Simulation summary

When the Si + Ti system (two neutral atoms in free space) (lowest electronic state found, spin-unrestricted) is calculated with scalar-relativistic r2SCAN, the net number of unpaired spins (2 Å apart) is 2.